At the r2SCAN level, Na2Ni2ZrS4 (P-1) shows a calculated Eg (direct) of 0.14 eV. According to r2SCAN, trigonal Ce2AsON (P3m1, no. 156) has a main component Vzz of the EFG tensor at As of -1.45 ×10²¹ V/m², an EFG asymmetry parameter η at the As site of 0.00, an As quadrupolar coupling constant CQ (absolute value) of 10.9 MHz, a highest As NQR frequency of 5.45 MHz, a main component Vzz of the EFG tensor at O of -0.90 ×10²¹ V/m² and an EFG asymmetry parameter η at the O site of 0.00. According to r2SCAN+rVV10, monoclinic Zr4CTe5 (C2/m, no. 12) has an EF-referenced center of mass of the occupied Te 5p partial DOS of -2.70 eV. According to r2SCAN, orthorhombic Ti8VSn2 (Immm, no. 71) has a calculated bandgap of 0.00 eV. At the r2SCAN shifted to the HSE06 gap level, RbTl(CO3)2 (C2/c) shows a refractive index n in the crystallographic c direction at λ = 589 nm of 1.71, a real part of the refractive index for E ∥ b at 589 nm of 1.84 and a refractive index along a* (λ = 589 nm) of 1.87. According to r2SCAN, tetragonal Ti4NbBi4 (I4/m, no. 87) has an elastic constant C16 of -8.5 GPa. According to r2SCAN+rVV10, tetragonal ordered Ba0.5Sr0.5RuSi (P4mm, no. 99) has a perceptual lightness L* of 64, a CIELAB a* of 2, a yellowness (b*) of -5 and a CIELAB chroma C* of 5. According to r2SCAN, cubic ordered BaTa0.5Nb0.5O3 (Fm-3m, no. 225) has a 5p orbital population per Ba atom (occupied states) of 5.9, an EF-referenced center of mass of the occupied Ba 5p partial DOS of -14.20 eV, a 5d orbital population per Ta atom (occupied states) of 2.7, an EF-referenced center of mass of the occupied Ta 5d partial DOS of -5.80 eV, a 4d orbital population per Nb atom (occupied states) of 3.0 and an EF-referenced center of mass of the occupied Nb 4d partial DOS of -4.71 eV. At the r2SCAN level, Ba3AgAu2 (Cmmm) shows an absorptive part of the interband relative permittivity at 3 eV of 5.2 and an absorptive part of the interband relative permittivity at 5 eV of 4.9. At the r2SCAN level, trigonal Pd7Au2 (P-31m, no. 162) shows an absolute value of the spin moment μS at the Pd site (SOC included) of 0.25 μ_B and a total ms (with SOC) of 1.72 μB per formula unit. According to r2SCAN, Mo2NiPd6 (Fmmm) has a cell volume per atom of 14.5 Å³ per atom. According to r2SCAN, orthorhombic Ba2LaInO5 (Cmc2_1, no. 36) has a compression modulus of 83 GPa.